Calculated properties

At the binary-encounter-Bethe (BEB) theory on Hartree-Fock orbitals with an ωB97M-V threshold level, gaseous Zr(OMe)4(NCMe) (name: (acetonitrile)tetramethoxozirconium) (remark: not checked against measurements) shows a 70 eV total electron ionisation (EI) cross-section of 27.6 Å², a 100 eV total electron ionisation (EI) cross-section of 27.6 Å², a 200 eV total electron ionisation (EI) cross-section of 22.8 Å², a 500 eV total electron ionisation (EI) cross-section of 13.8 Å² and a 1000 eV total electron ionisation (EI) cross-section of 8.45 Å². According to HSE06 on r2SCAN geometries, GaSb (F-43m) with Mg on 6.25% of the Ga sites (1.1×10²¹ cm⁻³) (periodic array of neutral dopants, at the undoped r2SCAN+rVV10 lattice, no spin-orbit coupling) (remark: not checked against measurements) has a p/NA of 1 and a calculated EC − EV of the undoped host of 0.838 eV. At the r2SCAN+rVV10 on r2SCAN geometries level, the recoil ejection of O from the surface of bare bixbyite Y2O3(111) (O knocked outward at 0° to the surface normal, no atom higher, 3 O-Y bonds to the substrate, 1.94 nm² supercell at 0 K) (remark: not checked against measurements) shows a neutral O removal energy at frozen geometry of 9.62 eV. According to r2SCAN-D4/SMD//B3LYP-D4 with no outer waters, the aqueous conversion of [WO2(C6H4NO2)(OH)2]⁻ (distorted octahedral, singlet, ligand bound by 1 carboxyl O and 1 ring N) to [WO3(C6H4NO2)(H2O)]⁻ (octahedral, singlet, ligand bound by 1 carboxyl O and 1 ring N) (balanced by liquid water; ligand, in any protonation state: picolinate) (remark: not checked against measurements) has a change in standard Gibbs free energy at 25 °C of 11.0 kJ mol⁻¹. At the HSE06 level, a S-for-As substitution in cubic Al₈As₇Sb in F-43m (ordered alloy, 24g, Al×4 at 2.47 Å on average) (remark: this method missed its lab check) shows a highest thermodynamically stable charge state of 1 e and a lower end of the stable charge-state range of 0.00 e. According to BEEF-vdW on rescaled rev-vdW-DF2 geometries, TiN(100) with O in subsurface interstitial sites (5.6 O/nm² adlayer (4 per cell), weakest-bound atom placed in its most stable position 2.15 to 4.3 Å beneath the surface, all others adsorbed) (remark: the same calculation in rev-vdW-DF2 missed its lab check on pure metals; metastable, as a structure with a displaced host atom lies over 1 eV lower; reference state: metastable, as a structure with a displaced host atom lies lower) has a relative energy vs. surface O of 3.53 eV. According to r2SCAN, an O atom (bonded to 2 In and 2 Ga; 3.01 Å from the defect) at interstitial H (charge -1; as a hydroxyl; nearest metals Ga at 2.4 Å, Ga at 2.5 Å, In at 2.6 Å, Ga at 2.7 Å and In at 2.9 Å) in amorphous indium gallium zinc oxide with an atomic ratio of In:Ga:Zn = 2:3:1 (remark: not checked against measurements; a learned potential made the glass; it may ionize in a larger cell; metals trap two of the electrons, and in HSE06 such forms are almost never as stable as charge +1; without the cell's charged background, about 0.2 eV higher per unit of positive charge; with the core hole its sign may differ) has an initial-state O 1s core-level binding energy shift relative to the O average in the defect-free film of -0.02 eV and a change in the atom's initial-state O 1s binding energy on introducing the defect of 0.03 eV. At the r2SCAN+rVV10//rev-vdW-DF2 level, Ni(CO)₄* → Ni(CO)₃* + CO* on I-precovered, Si-terminated NiSi₂(111) (5.2 I/nm²) (supercell area of 1.15 nm²) (remark: the same calculation in rev-vdW-DF2 missed its lab check on clean surfaces' barriers; only an estimate, as no saddle converged; it binds differently on the clean surface) shows a transition-state energy relative to that on the clean surface, both referenced to the gas phase of 0.24 eV. At the r2SCAN+rVV10 level, the etch step (*Si)2(*SiH)SiCl + Cl2(g) → (*Si)(*SiH)SiCl2 + *SiCl (Cl2 breaking the Si-Si back bond) on Si(100)-(2×1), with one H on each dimer atom (1.18 nm² cell) shows a length of the new Si-Cl bond in the product (shorter of two) of 2.10 Å and a length of the new Si-Cl bond in the product (longer of two) of 2.15 Å. At the r2SCAN+rVV10 level, the reaction B-O + HCl → B-Cl + H-O of one molecule with one B-O bond in borosilicate glass with an atomic ratio B:Si = 4:15 (modeled as Si₃₀B₈O₇₂) (with the molecule sitting beside a single 1.37 Å bond picked because its product lies low, unreacted, with 3 O on the attacked B and 2 B on the leaving O at 130° to the bond) (remark: the glass is a bond-switching model) shows a Bader effective charge of the B being attacked of 2.44 e, a partial charge (Bader) on the leaving O of -1.63 e, a net Bader charge on the reacting molecule's Cl of -0.32 e and a q_Bader(transferred H) of 0.32 e. At the RPBE on PBEsol geometries level, Ti solute substituting for Al at the 60° dislocation with Burgers vector 1/2⟨110⟩ in cubic Al in Fm-3m (b = 1/2⟨110⟩, line direction ⟨110⟩, slip plane (111), defect spacing of 8.5 Å along the line) (remark: the same calculation in r2SCAN missed its lab check; only the best place tried, as it's hardly bound or is repelled) shows a dislocation binding energy Eb (Eb > 0 means attraction) of -0.01 eV. At the HSE06 ΔSCF on r2SCAN+rVV10 geometries level, a C atom (bonded to 3 H and C) of intact adsorbed EtSH on bare β-Si3N4(10-10) (coverage 0.76 per nm²) (remark: not checked against measurements) shows a C 1s XPS chemical shift from C bound to 3 H and one C in gas-phase CH3CH2SH of 0.23 eV.